First-principles data

Compound  System  Method  Remark  Transition level above valence band of monoclinic HfO2 (0/-1) [eV]
interstitial-type O defect near the interface of a monoclinic HfO2(001) layer on non-crystalline SiO2  0.1 Å into the amorphous SiO2 from interface 2, bonded to 2 Si at charge 0, bonded to 2 Si at charge -2  HISS  one site in one model; a metastable level in HSE06; the defect moves or rebonds away from this site; its depth differs with its charge; the same calculation in HSE06 missed its lab check  2.71